Calculated properties

| Crystal | Symmetry | System | Theory | Remark | Conduction-band effective mass [m_0] | experiment |
|---|---|---|---|---|---|---|
| BaCa4Te3Se2 | Cm | +1.2% biaxial strain in the (010) plane | PBEsol | doubtful | 0.37 | - |
| scheelite-type yttrium orthovanadate | - | +1.2% biaxial strain in the (100) plane | OFR2 | doubtful | 2.99 | - |
| CaS2O7 (calcium pyrosulfate) | P-1 | - | PBEsol | - | 0.69 | - |
| Ca6W2N6O | R-3 | at 6 GPa | AM05 | - | 1.29 | - |
| HfSnPt2S8 | P2/m | - | rev-vdW-DF2 | - | 0.46 | - |
| GeSe2 (germanium diselenide) | I-42d | - | HSE06 | - | 0.67 | - |
| NiCdF6 | R-3 | - | rMS-RPBEl | - | 3.68 | - |
| Ge6S2SeTe3 | C2/m | - | TM | doubtful: the gap is so narrow that the bands may be inverted | 0.09 | - |
| CdS (cadmium sulphide) | R3m | at 4.5 GPa | r²SCAN | - | 0.16 | CdS (wurtzite, P63mc) at ambient pressure: electron mass 0.208 m_e |
| NaIn3As2S2 | P-4m2 | - | r²SCAN | - | 0.10 | - |
| CsBaP | P4/nmm | - | LDA | doubtful | 0.81 | - |
| CsIBr6 | C2/m | - | PBEsol | doubtful | 0.23 | - |
| Zn2HgS2Te | Cm | - | WC | - | 0.09 | - |
| BeP2 (beryllium diphosphide) | P21/c | +1% biaxial strain in the (010) plane | r²SCAN | doubtful | 0.49 | - |
| Bi2TaAsO8 | P2/c | - | PBEsol | - | 0.76 | - |
| Al3GaO4 | C2 | -2% biaxial strain in the (001) plane | r²SCAN | doubtful | 0.84 | - |
| C6H12N3OP | R3m | at 4 GPa | HSE06+D3 | - | 0.90 | - |
| C4H10N4S2 | P-1 | at 4 GPa | rVV10 | doubtful | 2.22 | - |
| CH8N4O4S | P-1 | at 2 GPa | HSE06+D3(BJ) | - | 3.96 | - |
| CsVCl6 | R-3m | - | PBEsol | - | 0.98 | - |
| Ga2S3 (gallium sesquisulfide) | Cm | - | PBEsol | - | 0.30 | - |
| Y2GaAlN4 | C2/m | +0.5% uniaxial strain along [010] | r²SCAN | doubtful | 0.39 | - |
| KAuCl4 (potassium tetrachloroaurate(III)) | C2/c | - | LDA | doubtful | 4.35 | - |
| Cd4SSe3 | Pmm2 | - | r²SCAN | - | 0.11 | - |